Calculated properties

Calculations on YFe<sub>2</sub>Ga<sub>2</sub>C (space group P4/mmm, tetragonal) ((001)-plane biaxial strain: +1.5%) with DFT-r2SCAN yield a near-Fermi-level density of states (DOS, window half-width ≈ 0.2 eV) of 0.537 states/eV per atom, a strain energy E<sub>s</sub> of 7.591 meV/atom and a ⟨σ<sub>∥</sub>⟩ (tension positive) of 5.803 GPa.
Calculations on ZrTiSe<sub>2</sub>Te<sub>2</sub> (space group P3m1, trigonal) with r2SCAN+rVV10 yield a near-Fermi-level density of states (DOS, window half-width ≈ 0.2 eV) of 0.278 states/eV per atom.
Calculations on Rh<sub>3</sub>NiGa<sub>2</sub> (space group P2/m, monoclinic) (fixed Rh<sub>3</sub>PtGa<sub>2</sub> cell) with HISS yield a near-Fermi-level density of states (DOS, window half-width ≈ 0.2 eV) of 0.281 states/eV per atom, an electron spin polarization in an energy window around E<sub>F</sub> of -0.73 % and a maximum atom-resolved spin moment of 1.286 Bohr magnetons.
With DFT-r2SCAN, we obtain for TaPd (space group P4/nmm, tetragonal) ((001)-plane biaxial strain: -1.5%) a near-Fermi-level density of states (DOS, window half-width ≈ 0.2 eV) of 0.501 states/eV per atom, a strain energy E<sub>s</sub> of 7.045 meV/atom and a ⟨σ<sub>∥</sub>⟩ (tension positive) of -4.421 GPa.
Calculations on OsTlOCl<sub>4</sub> (space group C2/m, monoclinic) ((100)-plane biaxial strain: +1%) with DFT-PBEsol yield a near-Fermi-level density of states (DOS, window half-width ≈ 0.2 eV) of 0.489 states/eV per atom.
Calculations on cubic Laves phase SrPd<sub>2</sub> with optB86b-vdW yield a near-Fermi-level density of states (DOS, window half-width ≈ 0.2 eV) of 0.466 states/eV per atom.
With DFT-r2SCAN, we obtain for Ta4SiCN2 (space group Pmm2) (remark: doubtful: the average over energy may be far from the value at the Fermi level itself, and can even change the other way) a near-Fermi-level density of states (DOS, window half-width ≈ 0.2 eV) of 0.309 states/eV per atom.
With SCAN+rVV10, we obtain for PtSnTe<sub>3</sub>S (space group P3m1, trigonal) (uniaxial ε_[11-20] = +1%, ε<sub>⊥</sub> = 0) a near-Fermi-level density of states (DOS, window half-width ≈ 0.2 eV) of 0.426 states/eV per atom, a strain energy E<sub>s</sub> of 0.938 meV/atom and a uniaxial stress (tension positive) of 1.142 GPa.